First-principles data

Calculations on tetragonal SnRuSr₂O₆ [I4/m, #87] with vdW-DF-C09 (remark: not the ground state) yield a magnetic moment per atom of 0.2 Bohr magnetons per atom. With PET-MAD-S 1.6 (machine-learned potential), we obtain for Ba2YNbO6 [Fm-3m] (+1.5% biaxial strain in the (001) plane) a total energy per atom referenced to zero strain of 6.323 meV per atom and a mean biaxial stress (tension positive) of 4.347 GPa. Calculations on hexagonal AgZr₂C [P6₃/mmc, #194] with PET-OMat-S (machine-learned potential) yield a frequency of the lowest Γ-point optical mode (negative values denote imaginary frequencies) of 37.85 cm^-1. With GW (G0W0@PBE), we obtain for monoclinic ordered Hf₀.₅Zr₀.₅S₂ [P2/m, #10] ([010]–[100] shear strain: +4.5%) a computed band gap of 1.5 eV. With PBE0@PBE, we obtain for trigonal ZnMg₂O₃ [P3̄m1, #164] (+2% biaxial strain parallel to (0001), zero out-of-plane strain) a computed Eg^dir of 4.776 eV. With PET-OMAD-S (machine-learned potential), we obtain for tetragonal PbHfBa₂O₆ [P4/mmm, #123] (biaxially strained by -0.75% in the (001) plane) a total energy per atom referenced to zero strain of 1.624 meV per atom and a mean biaxial stress (tension positive) of -2.349 GPa. Calculations on orthorhombic Cr₄LuSi₂ [Pnnm, #58] with DFT-PBE yield a formation energy per atom of -0.3 eV per atom. With DFT-r2SCAN, we obtain for orthorhombic PtIrTa₅Nb [Pmm2, #25] (biaxially strained by +1% in the (100) plane) a unit-cell edge length a of 5.138 angstrom, a cell parameter along the b axis of 5.217 angstrom, a lattice parameter c of 5.188 angstrom, a theoretical density of 16.54 g cm⁻³, an average distance from each atom to its closest neighbor of 2.653 angstrom and a shortest Ta–neighbor distance in the first coordination shell of 2.563 angstrom. With PET-MAD-S 1.6 (machine-learned potential), we obtain for rhombohedral ordered InP₀.₂As₀.₈ [R3m, #160] a Debye temperature from elastic wave velocities of 234.8 K. With DFT-HSE06, we obtain for trigonal ordered WS₀.₅Se₁.₅ [P3m1, #156] (uniaxial [11̄00] strain of -0.75%) a computed band gap of 1.4 eV. With MACE-MPA-0 (machine-learned potential), we obtain for LaYAl2O6 [I-42m] (-3.6% biaxial strain in the (001) plane) a V/N of 10 Å³ per atom. Calculations on monoclinic Mn₂PCl [Cm, #8] (biaxially strained by +1.2% in the (001) plane) with DFT-PBE yield an electronic density of states near the Fermi level (within about 0.4 eV) of 0.642 states/eV per atom and a maximum local spin moment of 3.491 μB. Calculations on cubic Ti₂CaBaO₆ [Fm3̄m, #225] with DFT-PBEsol (remark: doubtful) yield a reciprocal of the direction-averaged inverse hole effective mass of 1.098 m_e. Calculations on orthorhombic ordered W₀.₅Mo₀.₅ [Cmme, #67] with vdW-DF-cx (remark: without LO-TO splitting) yield an ω_max(Γ) of 260 cm^-1. With PET-MAD-S 1.6 (machine-learned potential), we obtain for monoclinic Ir₃ZrSi₃Ge [Pm, #6] a modulus of rigidity (Hill average) of 72.97 GPa, an E_Hill of 189.7 GPa, a Poisson's ratio (Hill) of 0.300, a longitudinal sound speed in the polycrystalline material of 4.843 km s⁻¹, a polycrystalline transverse sound velocity of 2.591 km s⁻¹ and a Debye temperature from elastic wave velocities of 343.7 K. With DFT (LDA), we obtain for monoclinic AlGa₂In₃N₆ [Cm, #8] (uniaxial [001] strain of -1%) an electron band mass of 0.09 m_e. With PET-OMat-S (machine-learned potential), we obtain for TiAl [Pmm2] a V/N of 16 Å³ per atom. Calculations on trigonal YLaO₃ [P3m1, #156] with HSEsol yield a computed Eg^dir of 5.274 eV. Calculations on Zr3Fe4Sb2 [P-62m] (+1.5% uniaxial strain along [11-20]) with DFT-PBE (remark: doubtful: the average over energy may be far from the value at the Fermi level itself, and can even change the other way) yield an electronic density of states near the Fermi level (within about 0.2 eV) of 0.805 states/eV per atom. Calculations on tetragonal MgSn₅O₆ [P4mm, #99] with PBE+D3(BJ) yield an electron band mass of 0.34 m_e. With DFT-r2SCAN, we obtain for rhombohedral MgCdC₂S₆ [R3̄, #148] an electron band mass of 0.54 m_e. With SevenNet-0 (machine-learned potential), we obtain for orthorhombic Ni₄ZrHfCo₄ [Cmmm, #65] a V/N of 13 Å³ per atom. With GFN1-xTB (tight binding), we obtain for Co3NiSi4 [R3] (-1% biaxial strain in the (0001) plane) a V/N of 12 Å³ per atom. With HSE06@PBE, we obtain for tetragonal TaSbO₅ [I4mm, #107] a computed Eg^dir of 3.768 eV.